{"compound": "hexagonal HfB₂", "system": "hafnium-site cadmium, 1 out of 8", "method": "rev-vdW-DF2", "remark": "doubtful: it includes the strain energy of another functional's geometry", "substitutional energy [eV]": 6.4}